Simulation summary

| crystal | space group | system | functional | remark | A$_{iso}$(²⁹Si) [MHz] | ²⁹Si anisotropic hyperfine parameter b (with A∥ = a + 2b) [MHz] |
|---|---|---|---|---|---|---|
| 4H-carborundum | P6$_{3}$mc | vanadium substitutional on Si adjacent to a Cl substitutional on C, 4H polytype, charge -1, spin 3/2, on the hexagonal site of C and the hexagonal site of Si, about Cs symmetry, nucleus: Si with 4 C at 1.85 to 1.90 Å, 2.78 Å from the atom with the most spin, mean of 2 alike | HSE06 | the isotropic part lacks core polarization | -7.48 | 0.74 |
| diamond cubic elemental silicon | Fd-3m | Ca interstitial, charge 0, spin 1, about C3v symmetry, nucleus: Si with 4 Si at 2.33 to 2.49 Å and 1 Ca at 2.82 Å, 2.82 Å from the atom with the most spin, mean of 3 alike | PBEsol on HSE06 geometries | probably depends on the cell's size; rough, as it's sensitive to the k-mesh; the isotropic part lacks core polarization | 0.18 | -1.81 |